DFT results

Q: What does r2SCAN give for Al<sub>2</sub>O<sub>8</sub>Si<sub>2</sub>Sr in P-3c1, #165?
A: The in-plane (ab) hole effective mass is 5.2 m_0 and the m*<sub>h</sub>,∥c is 1.6 m_0.

Task: estimate the r2SCAN result for SrCmIO6 in P-31c.
Answer: total magnetic moment 0.00 μB per formula unit